## AgCuHgGeSe₄ (space group No. 82), +1% biaxial strain in the (100) plane, other dimensions held
DFT (PBEsol) results
remark: without LO-TO splitting
top zone-centre optical mode: 249 cm^-1

## ZnCd₂C₃N₆ (space group No. 12), +1% biaxial strain in the (010) plane
DD-RSH-CAM results
computed lowest direct band-gap energy E_dir: 4.649 eV

## GaAl₂BP₄ (space group No. 38)
MS0 results
enthalpy of formation: -0.5 eV per atom

## zinc monoxide, -1% uniaxial strain along [1-100]
r2SCAN+D3(BJ) results
computed lowest direct band-gap energy E_dir: 1.234 eV
lab value: unstrained ZnO (P63mc): band gap = 3.2 eV (bulk)

## CsLaIn₂I₆ (space group No. 146), +1.6% biaxial strain in the (0001) plane, other dimensions held
DFT (PBEsol) results
softest optical mode frequency at q = 0 (negative if unstable): 20.88 cm^-1
average electronic part of the relative permittivity: 4.499
orientationally averaged refractive index in the long-wavelength limit: 2.121

## MnSeTe (space group No. 156)
HSE06 hybrid DFT results
magnetic moment: 1.0 μ_B/atom

## Ba₄SnGeSeS₇ (space group No. 1)
HSE06 hybrid DFT results
bulk modulus B0: 24 GPa

## InGaBAlP₄ (space group No. 6)
BLYP results
cell volume per atom: 21 Å3/atom